First-principles data

At the LAK on r²SCAN geometries level, an O atom (bonded to 3 Ga; 3.54 Å from the defect) at an O vacancy with one H 3.0 Å away (charge -1; as H on metal; the missing O was bonded to 3 Ga; the metals nearest to the vacant site are Ga at 1.5 Å, Ga at 1.8 Å, Ga at 2.3 Å, Ga at 3.2 Å and Ga at 3.5 Å) in a-Ga2O3 (remark: such values missed their lab check; a learned potential made the glass; metals trap two of the electrons) shows an electric quadrupole coupling constant C_Q of the O-17 nucleus of 5.23 MHz.
At the HSE06 on r²SCAN geometries level, an O atom (bonded to 4 In; 3.12 Å from the defect) at an O vacancy holding one H (charge +1; as H on metal; the missing O was bonded to 3 In and 1 Zn; nearest metals Zn at 2.0 Å, In at 2.1 Å, In at 2.2 Å, In at 2.8 Å and In at 3.5 Å) in indium zinc oxide (amorphous, 2 In per 1 Zn) (remark: such values missed their lab check; a learned potential made the glass) shows an electric quadrupole coupling constant C_Q of the O-17 nucleus of 3.90 MHz.
At the r²SCAN level, an O atom (bonded to 2 Ga and 1 Zn at 1.83 to 1.94 Å) in gallium zinc oxide (amorphous, 5 Ga per 1 Zn) (defect-free, quenched sample 3) (remark: such values missed their lab check; a learned potential made the glass) shows an electric quadrupole coupling constant C_Q of the O-17 nucleus of 5.65 MHz and an asymmetry parameter η of the electric field gradient tensor of 0.36.
At the LAK on r²SCAN geometries level, an O atom (bonded to 2 In and 1 Ga; 3.14 Å from the defect) at an O vacancy holding one H (charge +1; as H on metal; the missing O was bonded to 1 In, 2 Ga and 1 Zn; nearest metals Ga at 1.8 Å, In at 2.0 Å, Ga at 2.6 Å, Zn at 3.1 Å and Ga at 3.2 Å) in a-In–Ga–Zn–O with cation ratio In:Ga:Zn = 3:2:1 (remark: such values missed their lab check; a learned potential made the glass) shows an electric quadrupole coupling constant C_Q of the O-17 nucleus of 4.08 MHz.
At the HSE06 on r²SCAN geometries level, an O atom (bonded to 1 Ga and 3 Zn; to 1 Ga and 2 Zn without the defect; 3.55 Å from the defect) at an O vacancy (charge +2; the missing O was bonded to 1 Ga and 2 Zn; nearest metals Zn at 1.9 Å, Ga at 2.2 Å, Zn at 2.6 Å, Ga at 3.2 Å and Ga at 3.9 Å) in gallium zinc oxide (amorphous, 1 Ga per 2 Zn) (remark: such values missed their lab check; a learned potential made the glass; includes a lasting rearrangement of the glass) shows an electric quadrupole coupling constant C_Q of the O-17 nucleus of 3.22 MHz.
At the HSE06 on r²SCAN geometries level, an O atom (bonded to 1 In, 1 Ga and 1 Zn at 1.83 to 2.20 Å) in amorphous In-Ga-Zn oxide (In:Ga:Zn = 1:3:2) (defect-free, quenched sample 8) (remark: such values missed their lab check; a learned potential made the glass) shows an electric quadrupole coupling constant C_Q of the O-17 nucleus of 5.00 MHz.
According to r²SCAN, an O atom (bonded to 2 In, 1 Ga and 1 Zn; 2.88 Å from the defect) at interstitial H (charge -1; as a hydroxyl; nearest metals Zn at 2.2 Å, In at 2.4 Å, In at 2.6 Å, In at 2.8 Å and Ga at 3.3 Å) in amorphous In-Ga-Zn oxide (In:Ga:Zn = 2:3:1) (remark: such values missed their lab check; a learned potential made the glass; metals trap two of the electrons, and in HSE06 such forms are almost never as stable as charge +1; the sign means little, as η is near 1) has an electric quadrupole coupling constant C_Q of the O-17 nucleus of -2.44 MHz and an asymmetry parameter η of the electric field gradient tensor of 0.96.
According to HSE06 on r²SCAN geometries, an O atom (bonded to 2 In, 1 Ga and 1 Zn at 1.87 to 2.34 Å) in a-In–Ga–Zn–O with cation ratio In:Ga:Zn = 1:4:1 (defect-free, quenched sample 6) (remark: such values missed their lab check; a learned potential made the glass; the sign means little, as η is near 1) has an electric quadrupole coupling constant C_Q of the O-17 nucleus of 2.73 MHz.
According to r²SCAN, an O atom (bonded to 3 Ga; 3.46 Å from the defect) at an O vacancy (charge 0; the missing O was bonded to 2 Ga and 1 Zn; nearest metals Zn at 1.3 Å, Ga at 1.6 Å, Ga at 2.8 Å, Ga at 3.2 Å and Ga at 3.5 Å) in gallium zinc oxide (amorphous, 2 Ga per 1 Zn) (remark: such values missed their lab check; a learned potential made the glass; includes a lasting rearrangement of the glass) has an electric quadrupole coupling constant C_Q of the O-17 nucleus of 6.07 MHz and an asymmetry parameter η of the electric field gradient tensor of 0.23.
According to LAK on r²SCAN geometries, an O atom (bonded to 1 In and 2 Ga; 3.89 Å from the defect) at an O vacancy with one H 3.9 Å away (charge -1; as H on metal; the missing O was bonded to 2 Ga and 1 Zn; the metals nearest to the vacant site are Ga at 1.3 Å, Ga at 2.1 Å, In at 2.1 Å, Ga at 3.3 Å and Ga at 3.4 Å) in a-In–Ga–Zn–O with cation ratio In:Ga:Zn = 1:2:1 (remark: such values missed their lab check; a learned potential made the glass; metals trap two of the electrons, and in HSE06 such forms are almost never as stable as charge +1; the sign means little, as η is near 1) has an electric quadrupole coupling constant C_Q of the O-17 nucleus of -4.95 MHz.
At the HSE06 on r²SCAN geometries level, an O atom (bonded to 1 In and 3 Zn; 3.89 Å from the defect) at interstitial H (charge -1; as a hydroxyl; nearest metals Zn at 2.0 Å, Zn at 2.3 Å, Zn at 2.5 Å, Zn at 2.5 Å and Zn at 2.8 Å) in amorphous In-Zn oxide (In:Zn = 1:5) (remark: such values missed their lab check; a learned potential made the glass; it may ionize in a larger cell; metals trap two of the electrons, and in HSE06 such forms are almost never as stable as charge +1) shows an electric quadrupole coupling constant C_Q of the O-17 nucleus of -2.55 MHz.
According to LAK on r²SCAN geometries, an O atom (bonded to 2 In, 1 Ga and 1 Zn; to 1 In, 1 Ga and 1 Zn without the defect; 2.83 Å from the defect) at an O vacancy holding one H (charge -1; as H on metal; the missing O was bonded to 2 In and 2 Zn; nearest metals Zn at 1.7 Å, In at 2.2 Å, Zn at 2.3 Å, In at 2.6 Å and Zn at 3.7 Å) in a-In–Ga–Zn–O with cation ratio In:Ga:Zn = 3:1:1 (remark: such values missed their lab check; a learned potential made the glass; it may ionize in a larger cell; metals trap two of the electrons, and in HSE06 such forms are almost never as stable as charge +1) has an electric quadrupole coupling constant C_Q of the O-17 nucleus of 1.38 MHz.
At the r²SCAN level, an O atom (bonded to 2 In, 1 Ga and 1 Zn; 2.82 Å from the defect) at an O vacancy with one H 2.7 Å away (charge -1; as H on metal; the missing O was bonded to 1 In and 2 Zn; the metals nearest to the vacant site are Zn at 1.2 Å, Zn at 1.8 Å, In at 2.3 Å, Ga at 2.9 Å and Ga at 2.9 Å) in a-InGaZnO4 (remark: such values missed their lab check; a learned potential made the glass; metals trap two of the electrons, and in HSE06 such forms are almost never as stable as charge +1) shows an electric quadrupole coupling constant C_Q of the O-17 nucleus of -1.77 MHz and an asymmetry parameter η of the electric field gradient tensor of 0.28.
At the r²SCAN level, an O atom (bonded to 1 Ga and 3 Zn; 2.81 Å from the defect) at an O vacancy holding two H (charge 0; as two H on metals; the missing O was bonded to 4 Zn; nearest metals Zn at 2.0 Å, Zn at 2.1 Å, Zn at 2.4 Å, Zn at 2.8 Å and Zn at 2.9 Å) in gallium zinc oxide (amorphous, 1 Ga per 5 Zn) (remark: such values missed their lab check; a learned potential made the glass; includes a lasting rearrangement of the glass) shows an electric quadrupole coupling constant C_Q of the O-17 nucleus of 4.06 MHz and an asymmetry parameter η of the electric field gradient tensor of 0.76.
At the HSE06 on r²SCAN geometries level, an O atom (bonded to 4 In; 3.30 Å from the defect) at an O vacancy (charge 0; the missing O was bonded to 3 In and 1 Zn; nearest metals Zn at 1.6 Å, In at 2.0 Å, In at 2.0 Å, In at 2.9 Å and In at 3.1 Å) in indium zinc oxide (amorphous, 1 In per 1 Zn) (remark: such values missed their lab check; a learned potential made the glass) shows an electric quadrupole coupling constant C_Q of the O-17 nucleus of -3.38 MHz.
At the r²SCAN level, an O atom (bonded to 4 In; 2.83 Å from the defect) at interstitial H (charge +1; as a hydroxyl; nearest metals In at 2.7 Å, In at 2.7 Å, In at 2.9 Å, Zn at 3.1 Å and In at 3.1 Å) in a-In–Ga–Zn–O with cation ratio In:Ga:Zn = 10:1:1 (remark: such values missed their lab check; a learned potential made the glass) shows an electric quadrupole coupling constant C_Q of the O-17 nucleus of -1.63 MHz and an asymmetry parameter η of the electric field gradient tensor of 0.28.
At the r²SCAN level, an O atom (bonded to 1 In, 1 Ga and 2 Zn at 1.96 to 2.13 Å) in a-In–Ga–Zn–O with cation ratio In:Ga:Zn = 1:3:6 (defect-free, quenched sample 5) (remark: such values missed their lab check; a learned potential made the glass) shows an electric quadrupole coupling constant C_Q of the O-17 nucleus of 2.19 MHz and an asymmetry parameter η of the electric field gradient tensor of 0.60.
At the LAK on r²SCAN geometries level, an O atom (of a hydroxyl; neighbours Ga at 1.90 Å (which has 4 O), Ga at 2.15 Å (6 O), In at 2.59 Å (5 O); H at 0.986 Å; 0.99 Å from the defect) at interstitial H (charge +1; as a hydroxyl; nearest metals Ga at 2.3 Å, Ga at 2.7 Å, In at 2.7 Å, Ga at 2.8 Å and Ga at 2.9 Å) in indium gallium oxide (amorphous, 1 In per 2 Ga) (remark: such values missed their lab check; a learned potential made the glass; includes a lasting rearrangement of the glass) shows an electric quadrupole coupling constant C_Q of the O-17 nucleus of 5.69 MHz and an asymmetry parameter η of the electric field gradient tensor of 0.75.
At the HSE06 on r²SCAN geometries level, an O atom (bonded to 2 In and 2 Zn; 3.92 Å from the defect) at an O vacancy holding two H (charge +2; as one H on metal and a hydroxyl; the missing O was bonded to 2 In and 2 Zn; nearest metals Zn at 1.9 Å, In at 2.4 Å, Zn at 2.7 Å, In at 2.7 Å and Zn at 3.1 Å) in indium zinc oxide (amorphous, 1 In per 2 Zn) (remark: such values missed their lab check; a learned potential made the glass) shows an electric quadrupole coupling constant C_Q of the O-17 nucleus of 1.09 MHz.
According to HSE06 on r²SCAN geometries, an O atom (bonded to 2 In and 1 Ga; 2.71 Å from the defect) at interstitial H (charge -1; as H on metal; nearest metals In at 1.8 Å, In at 2.0 Å, Ga at 2.4 Å, Ga at 3.3 Å and Ga at 3.6 Å) in indium gallium oxide (amorphous, 2 In per 1 Ga) (remark: such values missed their lab check; a learned potential made the glass; usually not the lowest form at this charge) has an electric quadrupole coupling constant C_Q of the O-17 nucleus of 5.22 MHz.
According to r²SCAN, an O atom (bonded to 1 In and 3 Zn; 3.91 Å from the defect) at an O vacancy holding two H (charge +2; as one H on metal and a hydroxyl; the missing O was bonded to 4 Zn; nearest metals Zn at 1.9 Å, Zn at 1.9 Å, Zn at 2.1 Å, Zn at 3.2 Å and Zn at 3.4 Å) in amorphous In-Zn oxide (In:Zn = 1:3) (remark: such values missed their lab check; a learned potential made the glass) has an electric quadrupole coupling constant C_Q of the O-17 nucleus of 2.76 MHz and an asymmetry parameter η of the electric field gradient tensor of 0.52.
At the r²SCAN level, an O atom (bonded to 1 In and 3 Zn at 1.95 to 2.23 Å) in a-In–Ga–Zn–O with cation ratio In:Ga:Zn = 2:1:2 (defect-free, quenched sample 5) (remark: such values missed their lab check; a learned potential made the glass) shows an electric quadrupole coupling constant C_Q of the O-17 nucleus of 2.92 MHz and an asymmetry parameter η of the electric field gradient tensor of 0.74.
At the HSE06 on r²SCAN geometries level, an O atom (bonded to 1 In and 2 Ga; 2.86 Å from the defect) at an O vacancy (charge 0; the missing O was bonded to 3 Ga; nearest metals Ga at 1.9 Å, Ga at 2.2 Å, Ga at 2.4 Å, Ga at 2.6 Å and Ga at 3.9 Å) in indium gallium oxide (amorphous, 1 In per 5 Ga) (remark: such values missed their lab check; a learned potential made the glass; the sign means little, as η is near 1) shows an electric quadrupole coupling constant C_Q of the O-17 nucleus of 5.98 MHz.
At the HSE06 on r²SCAN geometries level, an O atom (bonded to 3 Ga; 2.73 Å from the defect) at interstitial H (charge -1; as H on metal; nearest metals Ga at 1.6 Å, Zn at 1.7 Å, Zn at 2.7 Å, Ga at 2.7 Å and Ga at 3.2 Å) in amorphous Ga-Zn oxide (Ga:Zn = 1:1) (remark: such values missed their lab check; a learned potential made the glass; usually not the lowest form at this charge; includes a lasting rearrangement of the glass) shows an electric quadrupole coupling constant C_Q of the O-17 nucleus of 5.49 MHz.
At the r²SCAN level, an O atom (neighbours Ga at 1.80 Å (which has 4 O), Ga at 1.87 Å (4 O), In at 2.13 Å (6 O); 2.96 Å from the defect) at an O vacancy holding one H (charge +1; as H on metal; the missing O was bonded to 1 Ga and 3 Zn; nearest metals Zn at 1.8 Å, Zn at 1.8 Å, Zn at 2.2 Å, Ga at 2.7 Å and Zn at 3.3 Å) in a-In–Ga–Zn–O with cation ratio In:Ga:Zn = 1:1:2 (remark: such values missed their lab check; a learned potential made the glass) shows an electric quadrupole coupling constant C_Q of the O-17 nucleus of 5.54 MHz and an asymmetry parameter η of the electric field gradient tensor of 0.46.
At the HSE06 on r²SCAN geometries level, an O atom (bonded to 2 Ga and 1 Zn; 2.79 Å from the defect) at interstitial H (charge -1; as a hydroxyl; nearest metals Zn at 2.4 Å, Zn at 2.4 Å, Ga at 2.8 Å, In at 2.9 Å and Ga at 3.0 Å) in a-In–Ga–Zn–O with cation ratio In:Ga:Zn = 2:1:1 (remark: such values missed their lab check; a learned potential made the glass; it may ionize in a larger cell; metals trap two of the electrons, and in HSE06 such forms are almost never as stable as charge +1) shows an electric quadrupole coupling constant C_Q of the O-17 nucleus of 4.93 MHz.
At the r²SCAN level, an O atom (bonded to 4 In; 2.91 Å from the defect) at interstitial H (charge -1; as a hydroxyl; nearest metals In at 2.6 Å, In at 2.7 Å, In at 2.7 Å, In at 2.8 Å and In at 2.9 Å) in a-In2O3 (remark: such values missed their lab check; a learned potential made the glass; it may ionize in a larger cell; metals trap two of the electrons, and in HSE06 such forms are almost never as stable as charge +1; includes a lasting rearrangement of the glass) shows an electric quadrupole coupling constant C_Q of the O-17 nucleus of -2.76 MHz and an asymmetry parameter η of the electric field gradient tensor of 0.89.
According to r²SCAN, an O atom (bonded to 1 In, 1 Ga and 1 Zn at 1.81 to 2.12 Å) in a-In–Ga–Zn–O with cation ratio In:Ga:Zn = 2:1:3 (defect-free, quenched sample 5) (remark: such values missed their lab check; a learned potential made the glass) has an electric quadrupole coupling constant C_Q of the O-17 nucleus of 4.26 MHz and an asymmetry parameter η of the electric field gradient tensor of 0.46.
At the r²SCAN level, an O atom (bonded to 3 In and 1 Zn at 2.05 to 2.33 Å) in amorphous In-Zn oxide (In:Zn = 5:1) (defect-free, quenched sample 7) (remark: such values missed their lab check; a learned potential made the glass) shows an electric quadrupole coupling constant C_Q of the O-17 nucleus of 1.78 MHz and an asymmetry parameter η of the electric field gradient tensor of 0.63.
At the r²SCAN level, an O atom (bonded to 3 In and 1 Ga; 3.49 Å from the defect) at interstitial H (charge +1; as a hydroxyl; nearest metals In at 2.5 Å, In at 2.7 Å, In at 2.9 Å, In at 3.2 Å and In at 3.3 Å) in indium gallium oxide (amorphous, 3 In per 1 Ga) (remark: such values missed their lab check; a learned potential made the glass) shows an electric quadrupole coupling constant C_Q of the O-17 nucleus of 1.96 MHz and an asymmetry parameter η of the electric field gradient tensor of 0.56.
According to r²SCAN, an O atom (bonded to 2 In and 2 Zn; 3.73 Å from the defect) at interstitial H (charge -1; as a hydroxyl; nearest metals Zn at 2.5 Å, Zn at 2.8 Å, In at 2.8 Å, In at 2.8 Å and Zn at 2.8 Å) in amorphous In-Ga-Zn oxide (In:Ga:Zn = 5:1:3) (remark: such values missed their lab check; a learned potential made the glass; it may ionize in a larger cell; metals trap two of the electrons, and in HSE06 such forms are almost never as stable as charge +1; includes a lasting rearrangement of the glass) has an electric quadrupole coupling constant C_Q of the O-17 nucleus of -2.44 MHz and an asymmetry parameter η of the electric field gradient tensor of 0.89.